Computed values

Within PET-MAD-S 1.6 (machine-learned potential), intermetallic ZnTiGa2 [P4/mmm, no. 123] (cell parameters taken from MgTiGa2) is found to have a bulk modulus of 73 GPa.